According to rev-vdW-DF2, a sheet of H2CdO2 (P-3m1) (3 layers) has an electron affinity of 2.70 eV.
At the HSE06@PBE level, a (10-10)-oriented surface of KTlCl2 (P-3m1) (3.7-Å-thick slab) shows an electron affinity of 2.18 eV.
At the PBE level, a (100)-oriented surface of HfZrO4 (HZO) (P2_1) (10.1-Å-thick slab) shows an electron affinity of 3.63 eV.
At the PBEsol level, a (110)-oriented surface of PbSn4Te5 (I4/mmm) (12.9-Å-thick slab) shows an electron affinity of 3.69 eV.
According to PW91, the (100) surface of Mg2SnSiN4 (I-4) (4.7 Å film) has an electron affinity of 3.55 eV.
At the LDA level, the (110) surface of CsBrF (I4/mmm) (6.1 Å film) shows an electron affinity of 3.13 eV.
According to r2SCAN+D3(BJ), the (10-10) surface of Ga3PAs2 (P63mc) (10.2 Å film) has an electron affinity of 3.88 eV.
According to AM05, a (010)-oriented surface of Ga3AlAs4 (Cm) (6.1-Å-thick slab) has an electron affinity of 4.63 eV.
At the PBE+D3(BJ) level, a (11-20)-oriented surface of Al2NP (R3m) (6.9-Å-thick slab) shows an electron affinity of 4.01 eV.
According to PBE, a (010)-oriented surface of Li2PdO2 (Immm) (3.8-Å-thick slab) has an electron affinity of 2.50 eV.
According to r2SCAN+rVV10, a two-dimensional crystal of SnSSe (C2/m) (number of layers: 1) has an electron affinity of 5.22 eV.
At the HSE06@PBE level, a (10-10)-oriented surface of Cd5MgS5Se (P31m) (6.2-Å-thick slab) shows an electron affinity of 3.68 eV.
At the PBE level, a two-dimensional crystal of HfZrSnSe6 shows an electron affinity of 5.66 eV.
According to r²SCAN, a (100)-oriented surface of Ge2Si (Imma) (d_slab = 5.9 Å, hydrogen termination) has an electron affinity of 3.04 eV.
According to PBEsol, a (101)-oriented surface of defect stannite zinc thiogallate (14.0-Å-thick slab) has an electron affinity of 4.43 eV.
According to PBEsol, the (110) surface of Rb2NiF6 (Fm-3m) (11.9 Å film) has an electron affinity of 6.28 eV.
According to HSE06, the (110) surface of TiSnS4 (Imma) (12.5 Å film) has an electron affinity of 5.31 eV.
At the r²SCAN level, the (110) surface of ZrTiO4 (C2/m) (3.7 Å film) shows an electron affinity of 3.41 eV.
At the PBE level, a (110)-oriented surface of InBi (indium bismuthide) (F-43m) (9.7-Å-thick slab) shows an electron affinity of 3.98 eV.
At the HSE06@PBE level, a (110)-oriented surface of SrCaOsH6 (F-43m) (5.2-Å-thick slab) shows an electron affinity of 1.48 eV.
At the r²SCAN level, a two-dimensional crystal of AlIn5Te3Se3 (remark: doubtful) shows an electron affinity of 3.90 eV.
At the PBEsol level, a (010)-oriented surface of shcherbinaite (vanadium(V) oxide) (5.8-Å-thick slab) shows an electron affinity of 5.07 eV. As measured, V2O5 (Pmmn) has an electron affinity of 6.46 eV.
According to HSE06@PBE, a sheet of BiSb3Se2Te4 (Pm) (2 layers) has an electron affinity of 4.24 eV.
At the PBE+D3 level, a sheet of In2AlSe3 shows an electron affinity of 3.68 eV.
At the PBEsol level, a two-dimensional crystal of VReSe2S2 (remark: doubtful) shows an electron affinity of 4.19 eV.
According to r2SCAN+D3(BJ), the (11-20) surface of Al3PAs2 (P3m1) (9.9 Å film) has an electron affinity of 4.60 eV.
According to PBEsol, a two-dimensional crystal of Al4In2TeSe3S2 (remark: doubtful) has an electron affinity of 3.97 eV.
At the r²SCAN level, a two-dimensional crystal of GeSb2Te4 (GST124) (remark: doubtful) shows an electron affinity of 4.71 eV.
At the vdW-DF-cx level, neutral V_Se (next to 3 Sn) in a sheet of HfSn2S4Se2 (27-atom supercell) (remark: doubtful) shows an electron affinity of 5.51 eV.
At the RPBE level, a (0001)-oriented surface of InCu3O2 (R-3m) (13.1-Å-thick slab) shows an electron affinity of 3.72 eV.
According to LDA, the (010) surface of Ge2STe (Cm) (8.1 Å film) has an electron affinity of 4.29 eV.
According to HSE06@PBE, a (0001)-oriented surface of β-silicon nitride (7.2-Å-thick slab) has an electron affinity of 3.32 eV. In the lab, Si3N4 (amorphous) shows an electron affinity of 2 eV.